DFT results

Q: What does DFT-r2SCAN give for monoclinic TaHoCa2O6 [P2_1/c]?
A: The u_rms(Ca) along a at 298 K is 0.085 angstrom, the root mean square displacement (RMSD) of Ca along the crystallographic b axis at 298 K is 0.080 angstrom, the √⟨u_c²⟩ of Ca at 298 K is 0.091 angstrom, the u_rms(Ho) along a at 298 K is 0.065 angstrom, the root mean square displacement (RMSD) of Ho along the crystallographic b axis at 298 K is 0.061 angstrom and the √⟨u_c²⟩ of Ho at 298 K is 0.066 angstrom.